Relaxed structures from a DFT study of these cases:
- a Si vacancy with added 2 H near the interface of SiO2 on the polar faces of 4H-SiC
- a Si vacancy near the interface of SiO2 on the polar faces of 4H-SiC

They can include metastable forms and reference structures, such as a clean host or a free molecule. Learned potentials proposed many of the starting structures, and made any amorphous part.

A periodic cell (C91H10O63Si119, net moment 2 μB), relaxed in r2SCAN:
283
Lattice="11.0972 0 0 -0.4268 11.089 0 -0.8096 0.6209 25.9901" pbc="T T T"
C 4.06 4.629 0.496
C 4.93 1.628 0.634
C 3.173 7.619 0.623
C 10.849 0.104 0.749
C 7.959 1.034 0.722
C 1.884 2.374 0.744
C 0.97 5.294 0.715
C 6.158 6.856 0.691
C 8.275 9.02 0.689
C 2.317 10.552 0.744
C 10.012 3.044 0.771
C 7.031 3.882 0.765
C 9.181 6.059 0.803
C 0.182 8.281 0.79
C 5.303 9.808 0.769
Si 3.623 2.891 1.221
Si 2.752 5.846 1.16
Si 6.594 2.167 1.335
Si 5.737 5.122 1.283
Si 7.853 7.314 1.341
Si 4.878 8.078 1.324
Si 1.894 8.81 1.331
Si 7.032 10.314 1.257
Si 4.032 11.035 1.347
Si 1.458 0.653 1.364
Si 0.604 3.571 1.369
Si 8.736 4.309 1.378
Si -0.227 6.577 1.422
Si 9.982 9.491 1.363
Si 9.631 1.357 1.48
C 3.616 2.889 3.149
C 2.746 5.833 3.114
C 1.464 0.659 3.245
C 6.59 2.141 3.222
C 0.615 3.599 3.248
C 5.725 5.102 3.183
C 7.872 7.31 3.223
C 4.875 8.063 3.206
C 1.9 8.796 3.22
C 9.996 9.511 3.245
C 7.03 10.302 3.178
C 4.031 11.027 3.227
C 9.598 1.378 3.316
C 8.732 4.346 3.25
C -0.226 6.562 3.276
Si 6.167 0.419 3.848
Si 3.18 1.169 3.843
Si 5.305 3.377 3.829
Si 2.336 4.115 3.808
Si 7.434 5.584 3.843
Si 4.444 6.331 3.811
Si 1.492 7.062 3.839
Si 6.588 8.562 3.825
Si 0.206 1.886 3.907
Si 8.294 2.622 3.877
Si 10.441 4.834 3.88
Si 9.578 7.795 3.877
Si 3.602 9.298 3.852
Si 0.614 10.017 3.867
Si 8.722 10.741 3.885
C 6.163 0.406 5.742
C 3.177 1.162 5.747
C 5.306 3.37 5.731
C 2.336 4.113 5.72
C 7.436 5.584 5.735
C 4.447 6.332 5.716
C 1.486 7.063 5.735
C 6.584 8.554 5.725
C 3.6 9.293 5.747
C 0.195 1.886 5.782
C 8.291 2.62 5.758
C 10.437 4.839 5.759
C 9.579 7.797 5.76
C 0.613 10.02 5.762
C 8.718 10.744 5.766
Si 5.723 5.1 6.35
Si 1.474 0.658 6.394
Si 9.573 1.384 6.375
Si 6.578 2.127 6.366
Si 3.605 2.882 6.376
Si 0.633 3.617 6.372
Si 8.722 4.349 6.364
Si 2.755 5.831 6.369
Si -0.223 6.568 6.363
Si 7.859 7.316 6.354
Si 4.877 8.056 6.359
Si 1.898 8.789 6.377
Si 10.003 9.521 6.39
Si 7.009 10.267 6.385
Si 4.029 11.016 6.379
C 9.571 1.38 8.247
C 6.572 2.118 8.249
C 8.724 4.346 8.241
C 5.718 5.101 8.234
C -0.221 6.571 8.241
C 7.855 7.321 8.23
C 1.469 0.659 8.286
C 3.604 2.875 8.277
C 0.636 3.617 8.251
C 2.748 5.828 8.265
C 4.875 8.053 8.254
C 1.893 8.789 8.267
C 10 9.524 8.277
C 7.006 10.27 8.277
C 4.024 11.012 8.276
Si 10.032 3.094 8.846
Si 6.985 3.848 8.831
Si 9.154 6.101 8.825
Si 7.867 0.911 8.902
Si 4.874 1.642 8.932
Si 1.901 2.39 8.92
Si 4.024 4.598 8.909
Si 1.043 5.335 8.906
Si 6.155 6.82 8.879
Si 3.17 7.554 8.896
Si 0.185 8.29 8.899
Si 8.286 9.034 8.901
Si 5.298 9.776 8.908
Si 2.322 10.512 8.911
Si -0.674 11.254 8.907
C 10.045 3.078 10.709
C 6.976 3.84 10.683
C 9.152 6.104 10.674
C 7.87 0.921 10.807
C 1.898 2.396 10.829
C 4.027 4.599 10.819
C 1.04 5.33 10.819
C 6.153 6.819 10.775
C 3.16 7.553 10.791
C 0.175 8.284 10.793
C 8.28 9.029 10.801
C 5.294 9.776 10.811
C 2.316 10.513 10.802
C -0.68 11.258 10.802
C 4.87 1.641 10.863
Si 8.725 4.338 11.104
Si 1.46 0.662 11.413
Si 6.596 2.155 11.447
Si 5.76 5.084 11.384
Si -0.269 6.548 11.405
Si 7.868 7.28 11.393
Si 4.875 8.049 11.423
Si 1.879 8.788 11.419
Si 9.994 9.528 11.409
Si 7.003 10.269 11.423
Si 9.577 1.41 11.458
Si 3.59 2.89 11.498
Si 0.595 3.608 11.458
Si 2.752 5.833 11.452
Si 4.012 10.988 11.478
C 8.743 4.299 12.828
C 1.462 0.664 13.273
C 5.811 5.068 13.266
C -0.292 6.517 13.311
C 7.94 7.18 13.281
C 4.682 7.992 13.278
C 1.844 8.791 13.299
C 9.992 9.536 13.285
C 7.042 10.496 13.258
C 9.584 1.432 13.447
C 6.604 2.184 13.38
C 0.56 3.612 13.417
C 2.771 5.841 13.363
C 4.002 10.978 13.405
C 3.57 2.91 13.466
H 7.152 7.829 13.686
Si 7.638 5.386 13.8
Si 8.352 2.849 13.89
Si 10.19 4.771 13.859
Si 4.559 6.285 13.92
Si 1.412 7.06 13.906
Si 9.583 7.794 13.876
Si 0.592 10.036 13.898
Si 6.133 0.445 13.984
Si 3.146 1.138 13.969
Si 0.22 1.863 14.003
Si 5.334 3.409 13.959
Si 3.526 9.226 14.034
Si 8.719 10.751 13.96
Si 2.238 4.183 14.05
C 8.713 4.37 15.155
H 1.26 7.137 15.355
O 9.54 7.916 15.509
O 0.648 10.207 15.548
O 6.043 0.472 15.599
O 2.947 1.014 15.602
O 5.505 3.624 15.592
O 4.85 6.188 15.554
O 8.679 10.467 15.586
O 0.425 1.656 15.667
O 2 4.486 15.671
O 3.331 8.962 15.656
O 7.016 8.538 16.046
Si 1.522 0.537 16.236
H 8.692 4.411 16.241
H 6.712 7.662 16.299
Si 8.572 8.989 16.256
Si 5.197 4.913 16.518
H 10.403 1.787 17.087
Si 2.414 5.149 17.101
O 2.497 6.764 17.098
Si 3.119 8.268 17.12
Si 6.219 0.823 17.151
O 7.448 1.86 17.315
O 3.894 4.577 17.409
O 6.289 5.304 17.644
O 4.88 1.542 17.734
O 4.599 8.23 17.771
O 9.025 9.008 17.796
O 1.222 11.497 17.837
O 10.016 1.563 17.946
O 6.086 10.514 17.919
O 2.124 9.109 18.085
O 1.515 4.61 18.333
Si 8.614 2.195 18.388
O 8.743 3.816 18.538
Si 5.632 9.131 18.626
O 8.992 6.521 18.724
Si 8.492 8.047 18.982
O 6.874 8.161 18.992
Si 1.501 10.328 18.955
Si 4.56 2.257 19.155
Si 5.892 5.082 19.249
O 2.994 2.625 19.305
O 5.481 3.535 19.44
Si 8.719 5.119 19.502
Si 1.885 3.734 19.662
H 4.849 6.001 19.694
O 0.101 10.019 19.692
O 8.173 1.482 19.776
O 4.891 9.558 19.988
O 7.234 5.286 20.13
O 0.523 3.037 20.197
O 2.541 10.686 20.165
O 5.001 1.18 20.27
O 9.08 8.597 20.368
O 9.801 4.909 20.675
Si 4.094 10.78 20.661
O 2.438 4.688 20.88
Si -0.971 9.724 20.866
Si 8.682 1.196 21.279
Si -0.513 3.636 21.306
O 9.283 11.028 21.319
O 9.524 2.511 21.734
O 1.051 6.73 21.757
O -0.2 9.072 22.133
O 7.365 0.952 22.212
Si 1.656 5.281 22.178
O 4.538 10.69 22.216
O 0.421 4.245 22.505
Si 0.197 7.656 22.777
Si 5.638 11.539 23.067
O 9.963 6.811 23.202
O 2.541 5.542 23.506
O 5.232 1.584 23.83
O 8.835 4.459 24.086
O 1.14 7.901 24.074
O 4.084 3.699 24.208
O 9.767 2.029 24.307
O 5.089 5.982 24.307
O 3.938 8.173 24.263
O 6.677 8.245 24.267
O 2.387 10.105 24.322
O 8.712 10.369 24.322
O 6.168 10.657 24.299
O 0.001 11.236 24.321
O 2.627 1.57 24.351
Si 9.589 5.878 24.462
Si 3.681 5.179 24.602
Si 4.073 2.204 24.74
Si 5.325 7.507 24.813
Si 2.446 8.553 24.768
Si 7.318 9.667 24.826
Si 1.501 11.31 24.891
Si 9.634 11.622 24.876
Si 8.8 3.12 25.033
O 7.448 2.137 25.314
O -0.097 5.657 25.276
O 8.543 6.758 25.344
H 0.992 3.007 25.639
H 6.254 4.491 25.661
H -0.647 8.855 25.685
H 4.46 10.438 25.667

A periodic cell (C91H10O63Si119, net moment 2 μB), relaxed in r2SCAN:
283
Lattice="11.0972 0 0 -0.4268 11.089 0 -0.8096 0.6209 25.9901" pbc="T T T"
C 4.06 4.63 0.495
C 4.93 1.629 0.633
C 3.173 7.62 0.622
C 10.849 0.105 0.749
C 7.959 1.035 0.722
C 1.884 2.375 0.744
C 0.97 5.295 0.715
C 6.158 6.857 0.69
C 8.275 9.021 0.689
C 2.316 10.553 0.743
C 10.011 3.045 0.771
C 7.031 3.883 0.765
C 9.181 6.06 0.803
C 0.182 8.282 0.789
C 5.302 9.809 0.769
Si 3.623 2.892 1.22
Si 2.752 5.847 1.159
Si 6.593 2.168 1.335
Si 5.737 5.123 1.283
Si 7.852 7.315 1.34
Si 4.878 8.079 1.323
Si 1.894 8.812 1.33
Si 7.031 10.315 1.256
Si 4.031 11.036 1.347
Si 1.457 0.654 1.364
Si 0.603 3.572 1.369
Si 8.735 4.31 1.377
Si -0.227 6.578 1.422
Si 9.981 9.493 1.363
Si 9.631 1.358 1.48
C 3.615 2.89 3.149
C 2.746 5.835 3.113
C 1.464 0.66 3.245
C 6.59 2.143 3.222
C 0.614 3.6 3.248
C 8.731 4.348 3.25
C 5.725 5.103 3.183
C 7.872 7.311 3.223
C 4.875 8.064 3.206
C 1.9 8.798 3.219
C 9.995 9.513 3.245
C 7.03 10.304 3.178
C 4.03 11.028 3.227
C 9.598 1.38 3.316
C -0.226 6.564 3.275
Si 6.166 0.42 3.848
Si 3.179 1.17 3.843
Si 5.305 3.378 3.829
Si 2.336 4.117 3.808
Si 7.434 5.586 3.843
Si 4.444 6.332 3.811
Si 1.492 7.064 3.838
Si 6.588 8.563 3.825
Si 0.206 1.887 3.907
Si 8.294 2.623 3.877
Si 10.441 4.835 3.879
Si 9.578 7.796 3.876
Si 3.602 9.299 3.852
Si 0.613 10.019 3.867
Si 8.722 10.742 3.885
C 6.163 0.408 5.742
C 3.176 1.164 5.747
C 5.306 3.371 5.731
C 2.336 4.115 5.72
C 7.436 5.586 5.735
C 4.447 6.333 5.715
C 1.487 7.064 5.734
C 6.584 8.556 5.725
C 3.599 9.295 5.747
C 0.194 1.888 5.782
C 8.29 2.621 5.758
C 10.437 4.84 5.758
C 9.579 7.798 5.759
C 0.613 10.022 5.762
C 8.717 10.746 5.767
Si 5.722 5.101 6.349
Si 1.473 0.659 6.394
Si 9.572 1.385 6.377
Si 6.578 2.128 6.367
Si 3.605 2.883 6.375
Si 0.633 3.619 6.372
Si 8.721 4.351 6.362
Si 2.755 5.833 6.368
Si -0.222 6.569 6.362
Si 7.859 7.318 6.354
Si 4.877 8.058 6.359
Si 1.898 8.791 6.377
Si 10.002 9.523 6.391
Si 7.009 10.269 6.385
Si 4.029 11.018 6.379
C 9.569 1.381 8.25
C 8.724 4.346 8.24
C 5.718 5.102 8.233
C -0.22 6.573 8.239
C 7.855 7.323 8.23
C 1.468 0.661 8.286
C 6.572 2.119 8.251
C 3.604 2.877 8.276
C 0.636 3.618 8.252
C 2.749 5.829 8.265
C 4.875 8.056 8.254
C 1.892 8.791 8.266
C 10 9.526 8.277
C 7.006 10.272 8.277
C 4.024 11.014 8.275
Si 10.032 3.095 8.847
Si 6.985 3.85 8.831
Si 9.155 6.102 8.819
Si 7.866 0.911 8.909
Si 4.873 1.644 8.931
Si 1.901 2.392 8.919
Si 4.024 4.6 8.909
Si 1.044 5.337 8.906
Si 6.155 6.823 8.878
Si 3.17 7.556 8.896
Si 0.185 8.292 8.899
Si 8.285 9.037 8.902
Si 5.298 9.778 8.909
Si 2.321 10.514 8.91
Si -0.675 11.255 8.907
C 10.044 3.079 10.71
C 6.976 3.842 10.683
C 9.155 6.103 10.667
C 7.868 0.917 10.817
C 1.897 2.398 10.828
C 4.028 4.601 10.819
C 1.041 5.331 10.819
C 6.151 6.822 10.775
C 3.16 7.556 10.79
C 0.175 8.285 10.792
C 8.277 9.035 10.802
C 5.295 9.78 10.811
C 2.314 10.515 10.801
C -0.681 11.259 10.802
C 4.869 1.643 10.862
Si 8.724 4.341 11.103
Si 1.459 0.664 11.412
Si 6.596 2.157 11.446
Si 5.761 5.086 11.384
Si -0.268 6.549 11.405
Si 7.864 7.288 11.386
Si 4.874 8.054 11.422
Si 1.878 8.79 11.418
Si 9.993 9.528 11.409
Si 7.002 10.276 11.437
Si 9.575 1.409 11.458
Si 3.59 2.892 11.497
Si 0.595 3.61 11.458
Si 2.754 5.836 11.452
Si 4.01 10.99 11.477
C 8.749 4.289 12.828
C 8.045 7.093 13.23
C 1.461 0.667 13.272
C 5.811 5.068 13.265
C -0.279 6.515 13.312
C 4.681 7.998 13.278
C 1.843 8.795 13.297
C 9.99 9.543 13.285
C 7.004 10.361 13.311
C 9.577 1.423 13.447
C 6.605 2.18 13.378
C 0.56 3.61 13.418
C 2.779 5.843 13.364
C 4.005 10.983 13.403
C 3.572 2.912 13.465
H 6.747 9.362 13.696
Si 7.632 5.376 13.811
Si 8.352 2.842 13.89
Si 10.192 4.772 13.86
Si 4.568 6.29 13.922
Si 1.423 7.063 13.907
Si 9.598 7.804 13.884
Si 0.59 10.04 13.897
Si 6.146 0.448 13.972
Si 3.147 1.14 13.967
Si 0.214 1.861 14.001
Si 5.336 3.407 13.957
Si 2.239 4.185 14.049
Si 3.524 9.231 14.032
Si 8.703 10.751 13.955
C 8.713 4.363 15.155
H 1.271 7.141 15.355
O 9.558 7.919 15.515
O 0.649 10.208 15.547
O 6.049 0.477 15.59
O 2.947 1.017 15.601
O 5.508 3.625 15.591
O 4.856 6.19 15.555
O 8.678 10.466 15.584
O 0.422 1.656 15.666
O 2 4.488 15.669
O 3.33 8.963 15.654
O 7.028 8.518 16.025
Si 1.522 0.539 16.235
H 8.689 4.403 16.241
H 6.731 7.635 16.264
Si 8.576 8.987 16.253
Si 5.199 4.913 16.517
Si 6.222 0.819 17.144
H 10.401 1.783 17.087
Si 2.415 5.149 17.1
O 2.498 6.764 17.098
Si 3.118 8.269 17.118
O 7.449 1.858 17.314
O 3.895 4.577 17.406
O 6.292 5.304 17.643
O 4.882 1.532 17.733
O 4.598 8.23 17.769
O 9.02 9.008 17.795
O 1.223 11.498 17.836
O 10.015 1.56 17.947
O 6.093 10.506 17.904
O 2.123 9.109 18.083
O 1.516 4.609 18.332
Si 8.613 2.192 18.388
O 8.744 3.813 18.536
Si 5.634 9.129 18.62
O 8.993 6.519 18.722
Si 8.49 8.044 18.98
O 6.873 8.156 18.989
Si 1.501 10.329 18.953
Si 4.563 2.253 19.151
Si 5.895 5.079 19.247
O 2.997 2.625 19.3
O 5.486 3.531 19.432
Si 8.72 5.117 19.5
Si 1.888 3.732 19.66
H 4.85 5.996 19.693
O 0.101 10.019 19.691
O 8.172 1.481 19.776
O 4.897 9.563 19.982
O 7.236 5.283 20.13
O 0.526 3.034 20.196
O 2.543 10.685 20.162
O 5.001 1.181 20.271
O 9.081 8.594 20.365
O 9.804 4.906 20.672
Si 4.096 10.781 20.658
O 2.44 4.686 20.88
Si -0.971 9.722 20.863
Si 8.681 1.195 21.278
Si -0.511 3.633 21.304
O 9.28 11.025 21.317
O 9.526 2.508 21.731
O 1.051 6.728 21.756
O -0.2 9.071 22.131
O 7.366 0.951 22.211
Si 1.657 5.279 22.177
O 4.54 10.688 22.213
O 0.422 4.243 22.504
Si 0.197 7.655 22.775
Si 5.638 11.539 23.065
O 9.963 6.81 23.2
O 2.541 5.54 23.506
O 5.23 1.583 23.828
O 8.835 4.459 24.085
O 1.141 7.901 24.072
O 4.088 3.7 24.208
O 9.766 2.03 24.306
O 5.089 5.983 24.307
O 3.938 8.175 24.262
O 6.677 8.246 24.267
O 2.387 10.106 24.322
O 8.712 10.37 24.321
O 6.167 10.658 24.299
O 0.001 11.237 24.321
O 2.626 1.572 24.351
Si 9.588 5.878 24.461
Si 3.681 5.179 24.602
Si 4.073 2.204 24.74
Si 5.325 7.508 24.813
Si 2.446 8.554 24.767
Si 7.318 9.668 24.826
Si 1.5 11.311 24.891
Si 9.633 11.623 24.875
Si 8.799 3.121 25.033
O 7.447 2.138 25.313
O -0.097 5.657 25.275
O 8.543 6.759 25.344
H 0.992 3.008 25.639
H 6.253 4.492 25.66
H -0.648 8.857 25.684
H 4.46 10.439 25.666

A periodic cell (C91H10O63Si119, charge -1, net moment 1 μB), relaxed in r2SCAN:
283
Lattice="11.0972 0 0 -0.4268 11.089 0 -0.8096 0.6209 25.9901" pbc="T T T"
C 4.062 4.619 0.493
C 4.936 1.613 0.617
C 3.172 7.619 0.633
C 7.952 1.036 0.724
C 1.878 2.371 0.745
C 0.965 5.292 0.717
C 6.153 6.854 0.699
C 8.267 9.022 0.69
C 2.311 10.55 0.746
C 10.843 0.103 0.756
C 10.001 3.044 0.774
C 7.025 3.881 0.775
C 9.176 6.059 0.807
C 0.176 8.28 0.795
C 5.299 9.804 0.77
Si 3.624 2.881 1.209
Si 2.75 5.841 1.156
Si 6.586 2.164 1.338
Si 5.731 5.121 1.29
Si 7.847 7.316 1.343
Si 4.874 8.076 1.33
Si 1.889 8.81 1.334
Si 7.025 10.314 1.258
Si 4.028 11.031 1.345
Si 1.451 0.651 1.367
Si 0.596 3.569 1.37
Si 8.729 4.31 1.383
Si -0.233 6.576 1.426
Si 9.973 9.491 1.367
Si 9.624 1.357 1.481
C 3.607 2.885 3.146
C 2.737 5.832 3.115
C 1.454 0.659 3.249
C 6.579 2.142 3.227
C 5.714 5.103 3.19
C 7.863 7.311 3.227
C 4.866 8.064 3.213
C 1.89 8.797 3.224
C 7.02 10.304 3.182
C 4.021 11.026 3.229
C 9.586 1.379 3.318
C 0.604 3.599 3.251
C 8.721 4.348 3.256
C -0.235 6.563 3.28
C 9.985 9.512 3.25
Si 3.169 1.169 3.846
Si 5.293 3.377 3.833
Si 2.326 4.114 3.809
Si 7.423 5.586 3.849
Si 4.432 6.332 3.817
Si 1.482 7.062 3.844
Si 6.577 8.563 3.832
Si 6.155 0.42 3.852
Si 0.194 1.886 3.911
Si 8.282 2.623 3.882
Si 10.431 4.835 3.885
Si 9.567 7.795 3.883
Si 3.591 9.298 3.858
Si 0.602 10.018 3.873
Si 8.71 10.742 3.89
C 6.147 0.408 5.746
C 5.29 3.372 5.734
C 2.321 4.115 5.723
C 7.42 5.587 5.741
C 4.43 6.335 5.721
C 1.471 7.065 5.741
C 6.569 8.557 5.731
C 3.161 1.164 5.751
C 0.179 1.889 5.787
C 8.276 2.623 5.763
C 10.422 4.841 5.764
C 9.563 7.799 5.766
C 3.583 9.296 5.753
C 0.597 10.022 5.768
C 8.702 10.747 5.771
Si 1.457 0.661 6.403
Si 9.558 1.387 6.383
Si 6.562 2.13 6.372
Si 3.589 2.884 6.382
Si 0.618 3.621 6.38
Si 8.706 4.352 6.371
Si 5.705 5.103 6.356
Si 2.737 5.834 6.378
Si -0.239 6.571 6.372
Si 7.842 7.319 6.363
Si 4.859 8.059 6.367
Si 1.881 8.791 6.387
Si 9.986 9.524 6.4
Si 6.992 10.27 6.393
Si 4.012 11.018 6.386
C 8.705 4.35 8.246
C 5.696 5.106 8.237
C -0.242 6.576 8.248
C 7.834 7.326 8.238
C 1.447 0.664 8.293
C 9.552 1.384 8.254
C 6.552 2.123 8.252
C 3.583 2.88 8.28
C 0.616 3.623 8.259
C 2.726 5.833 8.274
C 4.853 8.059 8.259
C 1.871 8.792 8.276
C 9.979 9.529 8.284
C 6.986 10.274 8.283
C 4.003 11.016 8.28
Si 6.964 3.855 8.836
Si 9.134 6.106 8.836
Si 7.847 0.916 8.911
Si 4.852 1.647 8.938
Si 1.879 2.395 8.93
Si 10.012 3.097 8.858
Si 4.002 4.604 8.919
Si 1.019 5.342 8.922
Si 6.131 6.827 8.888
Si 3.149 7.559 8.913
Si 0.161 8.295 8.914
Si 8.264 9.039 8.913
Si 5.277 9.781 8.919
Si 2.3 10.517 8.92
Si -0.696 11.257 8.921
C 10.022 3.081 10.717
C 6.952 3.85 10.682
C 9.127 6.11 10.682
C 7.847 0.928 10.813
C 1.872 2.403 10.835
C 3.999 4.607 10.823
C 1.009 5.34 10.836
C 6.121 6.83 10.778
C 3.138 7.562 10.807
C 0.144 8.29 10.806
C 8.253 9.036 10.81
C 5.269 9.783 10.817
C 2.29 10.519 10.807
C -0.707 11.26 10.815
C 4.845 1.648 10.862
Si 8.701 4.343 11.113
Si 1.434 0.667 11.424
Si 6.572 2.167 11.448
Si 5.734 5.094 11.391
Si -0.303 6.559 11.438
Si 7.837 7.284 11.397
Si 4.842 8.059 11.447
Si 1.847 8.794 11.43
Si 9.963 9.531 11.438
Si 6.977 10.279 11.436
Si 9.552 1.413 11.478
Si 3.566 2.898 11.506
Si 0.569 3.615 11.476
Si 2.724 5.841 11.468
Si 3.987 10.997 11.486
C 8.72 4.301 12.834
C 1.434 0.668 13.277
C 5.779 5.086 13.262
C 7.925 7.163 13.265
C 4.743 8.048 13.335
C 1.801 8.797 13.299
C 9.953 9.54 13.316
C 7.012 10.509 13.271
C 6.578 2.202 13.361
C 0.536 3.618 13.432
C 2.744 5.854 13.371
C -0.332 6.534 13.354
C 3.973 10.981 13.403
C 9.557 1.434 13.465
C 3.546 2.918 13.464
H 7.172 7.803 13.718
H 5.671 8.457 13.744
Si 7.61 5.387 13.806
Si 8.325 2.854 13.898
Si 10.159 4.777 13.878
Si 4.52 6.305 13.931
Si 1.379 7.069 13.927
Si 9.515 7.807 13.931
Si 0.557 10.039 13.911
Si 6.101 0.474 13.983
Si 3.124 1.144 13.969
Si 0.197 1.866 14.019
Si 5.31 3.426 13.958
Si 3.469 9.222 14.029
Si 8.683 10.752 14.009
Si 2.219 4.194 14.062
C 8.679 4.374 15.16
H 1.245 7.152 15.378
O 4.801 6.168 15.547
O 9.255 7.938 15.529
O 6.019 0.583 15.584
O 2.94 1.016 15.597
O 5.503 3.639 15.58
O 3.289 8.958 15.638
O 0.631 10.21 15.553
O 8.624 10.492 15.622
O 0.426 1.653 15.675
O 2.003 4.476 15.683
H 8.647 4.419 16.244
Si 1.527 0.529 16.25
Si 8.42 9.054 16.411
Si 5.21 4.925 16.525
O 6.884 8.691 16.654
Si 6.274 0.939 17.134
H 10.421 1.735 17.069
Si 2.435 5.14 17.115
O 2.495 6.75 17.093
Si 3.17 8.243 17.118
O 7.493 2.004 17.272
O 3.914 4.574 17.422
O 6.328 5.258 17.635
O 4.934 1.664 17.715
O 4.658 8.176 17.675
O 9.194 9.038 17.842
O 1.268 11.486 17.84
O 10.035 1.515 17.929
O 6.223 10.686 17.893
O 2.145 9.079 18.056
Si 5.953 9.064 18.205
O 1.546 4.577 18.346
Si 8.668 2.224 18.364
O 8.888 3.832 18.515
O 9.149 6.511 18.716
Si 8.635 8.038 18.997
Si 1.607 10.314 18.952
O 7.037 8.165 19.093
Si 4.634 2.278 19.186
Si 5.964 5.108 19.251
O 3.056 2.611 19.357
O 5.5 3.585 19.523
Si 8.823 5.127 19.483
Si 1.936 3.713 19.676
H 4.958 6.07 19.689
O 5.083 9.549 19.654
O 8.216 1.537 19.764
O 0.235 10.062 19.765
O 7.334 5.281 20.095
O 2.716 10.65 20.086
O 5.127 1.159 20.229
O 0.581 3.005 20.219
O 9.282 8.515 20.395
Si 4.324 10.674 20.45
O 9.863 4.888 20.696
O 2.461 4.696 20.888
Si -0.875 9.724 20.879
Si 8.724 1.187 21.25
Si -0.464 3.608 21.313
O 9.304 11 21.28
O 9.589 2.474 21.75
O 1.07 6.727 21.788
O 4.729 10.546 22.044
O 7.424 0.961 22.212
Si 1.675 5.271 22.184
O -0.135 9.111 22.199
O 0.456 4.224 22.526
Si 0.216 7.664 22.793
Si 5.666 11.48 22.973
O 9.973 6.825 23.213
O 2.566 5.507 23.518
O 5.163 1.481 23.723
O 8.824 4.466 24.09
O 1.152 7.874 24.109
O 4.169 3.681 24.219
O 9.744 2.029 24.325
O 5.104 5.982 24.317
O 3.942 8.178 24.276
O 6.68 8.242 24.282
O 2.383 10.107 24.327
O 8.72 10.361 24.334
O 6.177 10.664 24.275
O -0.004 11.253 24.328
O 2.612 1.588 24.361
Si 9.588 5.881 24.459
Si 3.71 5.154 24.601
Si 4.096 2.167 24.7
Si 5.326 7.508 24.819
Si 2.45 8.555 24.776
Si 7.313 9.673 24.821
Si 1.497 11.317 24.889
Si 9.626 11.623 24.88
Si 8.775 3.126 25.033
O 7.407 2.16 25.313
O -0.104 5.642 25.282
O 8.546 6.761 25.351
H 0.981 3.001 25.641
H 6.246 4.491 25.671
H -0.655 8.855 25.69
H 4.463 10.434 25.667
